Calculated properties

Task: estimate the r²SCAN result for diffusive transport of silver along the Cu(111)/TiN(111) coincidence interface (TiN terminated by N) (4:3 heterointerface supercell, azimuthal angle 30°, misfit strain of -2.4% and -2.4% accommodated in TiN) (remark: this method missed its lab check; an idealized interface).
Answer: excess energy of Ag on a substitutional site over the most favorable Ag configuration there 0.00 eV and energy of the Ag_Cu–V_Cu pair relative to the most stable Ag state there 0.12 eV